r²SCAN molecular dynamics predicts that the recoil ejection of O from the surface of bare tetragonal SrTiO3(001), TiO2-ended (kick along the outward normal to the O atom, which has 2 O-Sr and 2 O-Ti bonds to the surface and is outermost, 1.21 nm² cell at 0 K, one trajectory after a recoil of 10.23 eV) has a pull-back force on O at 54.08 fs of 0.93 eV/Å and a pull-back force on O at 69.53 fs of 0.42 eV/Å.